First-principles data

r2SCAN predicts that Ga3 Pd1 Pt4 Sr2 (space group P-4m2, #115) has a worst-axis resistivity scaling figure of merit ρ0 × λ of 23.3 ×10⁻¹⁶ Ω m².

r2SCAN predicts that As4 Au3 Mg1 Sr2 (space group P-4m2, #115) has a worst-axis resistivity scaling figure of merit ρ0 × λ of 170 ×10⁻¹⁶ Ω m².

r2SCAN gives Bi2 La3 Rh4 Sb2 (space group P-3m1, #164) a worst-axis resistivity scaling figure of merit ρ0 × λ of 59.4 ×10⁻¹⁶ Ω m².

r2SCAN gives TiFePt3 (space group C2/c) a worst-axis resistivity scaling figure of merit ρ0 × λ of 22.5 ×10⁻¹⁶ Ω m² and a degree of transport spin polarisation of -9 %.

r2SCAN predicts that Al2 Mn1 Rh3 (space group P-3m1, #164) has a worst-axis resistivity scaling figure of merit ρ0 × λ of 19.6 ×10⁻¹⁶ Ω m² and a degree of transport spin polarisation of 6 %.

r2SCAN gives Ga5 Hf1 Rh6 (space group Cmmm, #65) a worst-axis resistivity scaling figure of merit ρ0 × λ of 34.1 ×10⁻¹⁶ Ω m².

r2SCAN predicts that Ag1 Nb1 Pd6 (space group P4/mmm, #123) has a worst-axis resistivity scaling figure of merit ρ0 × λ of 18.6 ×10⁻¹⁶ Ω m².

r2SCAN+rVV10 predicts that La3 P2 Sb1 (space group Immm, #71) has a worst-axis resistivity scaling figure of merit ρ0 × λ of 328 ×10⁻¹⁶ Ω m².